DFT results

At the r²SCAN on HSE06 geometries level, Ag incorporated on the Si sublattice in zinc blende Si0.5Ge0.5 (an ordered alloy, charge -1, spin 1, about C3v symmetry, nucleus: Si with 4 Ge at 2.40 Å, 7.84 Å from the atom with the most spin, mean of 6 alike) (remark: the ground state is unsure) shows a net unpaired spin inside the atomic Voronoi polyhedron of 0.019 electrons. According to HSE06 on r²SCAN geometries, an O atom (bonded to 2 In and 1 Ga; 3.96 Å from the defect) at interstitial H (charge -1; as a hydroxyl; nearest metals Zn at 2.5 Å, Zn at 2.6 Å, Ga at 2.7 Å, In at 2.9 Å and Zn at 3.0 Å) in amorphous In-Ga-Zn-O (In:Ga:Zn = 1:1:2) (remark: such values missed their lab check; a learned potential made the glass; metals trap two of the electrons, and in HSE06 such forms are almost never as stable as charge +1; includes a lasting rearrangement of the glass) has a ¹⁷O quadrupolar coupling constant C_Q of 4.28 MHz. At the PBEsol ΔSCF on r²SCAN+rVV10 geometries level, an O atom (in C8H24N4O3Ta; bonded to C, O and Ta) of the adsorbed product of the step O-Ta(NMe2)4* + O3 → O-Ta(NMe2)3(NMeCH2-OOOH)* (earlier: Ta(NMe2)5 binds at O-H and loses NMe2 as HNMe2) on hydroxylated α-cristobalite SiO2(101) (single silanols, 4.9 OH/nm²) (coverage 0.61 per nm²) (remark: not checked against measurements; the product may have lower forms; less sure, as electrons probably drifted into a level that the hole pulls down) shows an O 1s binding energy shift relative to O bonded to O in gas-phase O3 of -3.00 eV. At the harmonic transition-state theory on optB88-vdW//rev-vdW-DF2 level, the elementary step CH3CHCH* → CH3CCH* + H* at the Al/Ru-terminated (110) surface of RuAl (remark: the same calculation in rev-vdW-DF2 missed its lab check on barriers; the saddle is mainly another motion than the bond's breaking) shows a log10 of the forward rate coefficient in s⁻¹ at 200 °C of 7.9, a log10 of the forward rate coefficient in s⁻¹ at 300 °C of 8.7, a log10 of the forward rate coefficient in s⁻¹ at 400 °C of 9.3 and a 300 °C reverse rate constant per site at unit coverages, log10(k/s⁻¹) of 1.9.